{"compound": "rutile TiO2", "space_group": "P42/mnm", "system": "vanadium (V, which isn't a vacancy) on Ti's site, charge -1, spin 1, about D2h symmetry, nucleus: V with 6 O at 2.00 to 2.01 Å, part of the defect and with the most spin", "method": "r2SCAN on HSE06 geometries", "net spin on the atom (in its Voronoi cell) [electrons]": 1.710}
{"compound": "wurtzite AlN", "space_group": "P63mc", "system": "Hf on Al's site next to Ti on Al's site, charge +1, spin 1/2, about Cs symmetry, nucleus: Ti with 4 N at 1.94 to 2.08 Å, part of the defect and with the most spin", "method": "HSE06", "net spin on the atom (in its Voronoi cell) [electrons]": 0.825, "net s spin on the atom (in its PAW sphere) [electrons]": 0.006, "net p spin on the atom (in its PAW sphere) [electrons]": 0.006, "net d spin on the atom (in its PAW sphere) [electrons]": 0.776}
{"compound": "A-type lanthana", "system": "Cu replacing La, charge +1, spin 1/2, about C1 symmetry, nucleus: La with 7 O at 2.26 to 2.80 Å, 2.75 Å from the atom with the most spin", "method": "DD-PBE0 on HSE06 geometries", "remark": "a lower, rearranged state exists", "net spin on the atom (in its Voronoi cell) [electrons]": -0.005}
{"compound": "HfSiO4", "space_group": "I41/amd", "system": "Cu on Hf's site, charge -1, spin 1, about C2v symmetry, nucleus: Si with 4 O at 1.63 Å, 3.39 Å from the atom with the most spin, mean of 2 alike", "method": "PBEsol on HSE06 geometries", "net spin on the atom (in its Voronoi cell) [electrons]": 0.004}
{"compound": "GaAs (gallium(III) arsenide)", "system": "Ag replacing Ga, charge -1, spin 1/2, about C1 symmetry, nucleus: Ga with 4 As at 2.43 to 2.47 Å, 2.43 Å from the atom with the most spin", "method": "PBEsol on HSE06 geometries", "remark": "sensitive to the k-mesh", "net spin on the atom (in its Voronoi cell) [electrons]": 0.010}
{"compound": "diamond cubic Si", "space_group": "Fd-3m", "system": "Pt on Si's site next to Sn on Si's site, charge -1, spin 1/2, about C1 symmetry, nucleus: Si with 1 Pt at 2.31 Å and 3 Si at 2.32 to 2.38 Å, 2.31 Å from the atom with the most spin", "method": "PBEsol on HSE06 geometries", "remark": "not a gapped ground state in this method; sensitive to the k-mesh", "net spin on the atom (in its Voronoi cell) [electrons]": 0.061}
{"compound": "β-Si3N4", "space_group": "P63/m", "system": "B on Si's site next to Ge on Si's site, charge 0, spin 1/2, about Cs symmetry, nucleus: Si with 4 N at 1.72 to 1.74 Å, 3.5 Å from the atom with the most spin, mean of 2 alike", "method": "PBEsol on HSE06 geometries", "net spin on the atom (in its Voronoi cell) [electrons]": 0.001}
{"compound": "m-zirconium dioxide", "system": "defect pair of Cl replacing O and Ge replacing Zr, charge 0, spin 1/2, on the O site with 3 Zr at a mean 2.09 Å, about C1 symmetry, nucleus: Ge with 4 O at 1.82 to 2.16 Å and 1 Cl at 2.43 Å, part of the defect and with the most spin", "method": "PBEsol on HSE06 geometries", "remark": "this charge is never the stable one", "net spin on the atom (in its Voronoi cell) [electrons]": 0.382}
{"compound": "monoclinic hafnia", "system": "defect pair of F replacing O and Y replacing Hf, charge -1, spin 1/2, on the O site with 3 Hf at a mean 2.08 Å, about C1 symmetry, nucleus: Hf with 7 O at 2.05 to 2.24 Å, 3.37 Å from the atom with the most spin", "method": "r2SCAN on HSE06 geometries", "net spin on the atom (in its Voronoi cell) [electrons]": 0.033}
{"compound": "4H-SiC", "space_group": "P63mc", "system": "Sc on Si's site, 4H polytype, charge 0, spin 1/2, on the quasi-cubic site of Si, about Cs symmetry, nucleus: Si with 4 C at 1.87 to 1.88 Å, 1.87 Å from the atom with the most spin, mean of 3 alike", "method": "DD-PBE0 on HSE06 geometries", "net spin on the atom (in its Voronoi cell) [electrons]": 0.003}
{"compound": "GaP (gallium(III) phosphide)", "system": "defect pair of Mg replacing Ga and a P-site vacancy, charge -3, spin 1/2, about Cs symmetry, nucleus: Ga with 3 P at 2.42 to 2.51 Å and 1 Mg at 2.95 Å, with the most spin, mean of 2 alike", "method": "HSE06", "net spin on the atom (in its Voronoi cell) [electrons]": 0.207, "net s spin on the atom (in its PAW sphere) [electrons]": 0.118, "net p spin on the atom (in its PAW sphere) [electrons]": 0.069, "net d spin on the atom (in its PAW sphere) [electrons]": 0.002}
{"compound": "bixbyite yttria", "system": "defect pair of N replacing O and N replacing O, charge +1, spin 1/2, about C2 symmetry, nucleus: Y with 5 O at 2.23 to 2.30 Å and 1 N at 2.46 Å, 2.46 Å from the atom with the most spin, mean of 4 alike", "method": "DD-PBE0 on HSE06 geometries", "net spin on the atom (in its Voronoi cell) [electrons]": 0.022}
{"compound": "alpha-quartz SiO2", "space_group": "P3221", "system": "Zr on Si's site next to Zr on Si's site, charge -1, spin 1/2, about C1 symmetry, nucleus: Zr with 4 O at 1.93 to 1.97 Å, part of the defect, 3.06 Å from the atom with the most spin", "method": "PBEsol on HSE06 geometries", "remark": "a lower, rearranged state exists", "net spin on the atom (in its Voronoi cell) [electrons]": 0.252}
{"compound": "corundum (aluminum oxide)", "system": "defect pair of Mg replacing Al and N replacing O, charge 0, spin 1, about C1 symmetry, nucleus: O with 3 Al at 1.83 to 1.94 Å and 1 Mg at 2.07 Å, 2.7 Å from the atom with the most spin", "method": "r2SCAN on HSE06 geometries", "net spin on the atom (in its Voronoi cell) [electrons]": 0.061}
{"compound": "InP (indium(III) phosphide)", "system": "defect pair of Cd replacing In and Cd replacing In, charge -1, spin 1/2, about C2v symmetry, nucleus: P with 4 In at 2.56 to 2.57 Å, 8.34 Å from the atom with the most spin, mean of 2 alike", "method": "HSE06", "remark": "probably depends on the cell's size", "net spin on the atom (in its Voronoi cell) [electrons]": 0.026, "net s spin on the atom (in its PAW sphere) [electrons]": 0.001, "net p spin on the atom (in its PAW sphere) [electrons]": 0.016}
{"compound": "argutite (germania)", "system": "defect pair of As replacing Ge and a Ge-site vacancy, charge -2, spin 1/2, about C1 symmetry, nucleus: O with 2 Ge at 1.77 Å, 2.78 Å from the atom with the most spin", "method": "r2SCAN on HSE06 geometries", "net spin on the atom (in its Voronoi cell) [electrons]": 0.030}